Calculated properties

MgZrCl$_6$ [No. 225]
functional: hybrid DFT (HSE06)
calculated band gap: 4.35 eV

Th$_2$IrC$_2$ [No. 139]
functional: vdW-DF3-opt2
net moment: 0.00 μB per atom